## nitrogen substituting for oxygen in amorphous indium gallium oxide with In:Ga = 1:1, Fermi level at the conduction band minimum, against ½N2 and ½O2
r²SCAN results
remark: a learned potential made the glass; not checked against measurements, and a related check on crystals missed
root-mean-square deviation of the formation energy from its site average, charge +1: 0.55 eV
root-mean-square deviation of the formation energy from its site average, charge -1: 0.33 eV

## an O vacancy holding one H in amorphous InGaZnO4 (cooled at 270 K/ps), Fermi level at the conduction band minimum, against ½O2 and ½H2
DD-PBE0 results
remark: a learned potential made the glass; not checked against measurements
root-mean-square deviation of the formation energy from its site average, charge +1: 0.42 eV

## oxygen vacancy in amorphous In$_2$O$_3$, Fermi level at the conduction band minimum, against ½O2
HISS results
remark: a learned potential made the glass; not checked against measurements
root-mean-square deviation of the formation energy from its site average, charge +2: 0.68 eV

## Cl on O's site in amorphous In-Ga-Zn oxide (In:Ga:Zn = 2:3:1), Fermi level at the conduction band minimum, against ½Cl2 and ½O2
r²SCAN results
remark: a learned potential made the glass; not checked against measurements; some of its traps are shallow in r2SCAN, and may ionise in a larger cell
root-mean-square deviation of the formation energy from its site average, charge -1: 0.58 eV

## a-In-Ga-Zn-O (In:Ga:Zn = 4:1:1) containing an Cl_i defect, Fermi level at the conduction band minimum, against ½Cl2
DD-PBE0 results
remark: a learned potential made the glass; not checked against measurements
root-mean-square deviation of the formation energy from its site average, charge -1: 0.40 eV

## missing oxygen atom in amorphous In-Ga-Zn oxide with In, Ga and Zn in the atomic ratio 5:1:3, Fermi level at the conduction band minimum, against ½O2
HSE06 results
remark: a learned potential made the glass; not checked against measurements; some of its traps are shallow in r2SCAN, and may ionise in a larger cell
root-mean-square deviation of the formation energy from its site average, charge 0: 0.37 eV

## missing oxygen atom in amorphous In-Ga-Zn oxide with In, Ga and Zn in the atomic ratio 4:2:3, Fermi level at the conduction band minimum, against ½O2
HISS results
remark: a learned potential made the glass; not checked against measurements
root-mean-square deviation of the formation energy from its site average, charge +2: 0.82 eV

## chlorine substituting for oxygen in amorphous indium gallium zinc oxide (In:Ga:Zn = 1:1:4), Fermi level at the conduction band minimum, against ½Cl2 and ½O2
HSE06 (relaxed in HSE06) results
remark: a learned potential made the glass; not checked against measurements
root-mean-square deviation of the formation energy from its site average, charge +1: 0.67 eV

## chlorine substituting for oxygen in amorphous indium gallium zinc oxide (In:Ga:Zn = 3:1:1), Fermi level at the conduction band minimum, against ½Cl2 and ½O2
HISS results
remark: a learned potential made the glass; not checked against measurements; the sites that gave a value needn't be typical; some sites trap no further electrons; some of its traps are shallow in r2SCAN, and may ionise in a larger cell
root-mean-square deviation of the formation energy from its site average, charge -1: 1 eV